Calculated properties

amorphous InGaZnO4 of low density (5.24 g/cm³), Zn atom (bonded to 4 O at 1.92 to 2.01 Å), defect-free, quenched sample 8 by LAK on r²SCAN geometries (remark: such values missed their lab check; a learned potential made the glass) → ⁶⁷Zn quadrupolar coupling constant C_Q 18.2 MHz
quartz (O2Si) (P3221, no. 154), nearest-neighbor V(O)–Zr(Si) pair, charge +2, atom: O with 3 Si at 1.77 to 1.84 Å, 1.8 Å from the defect by DFT-r2SCAN → O Bader charge q (ground state) -1.65 e, Δq_Bader(O) relative to the pristine bulk -0.03 e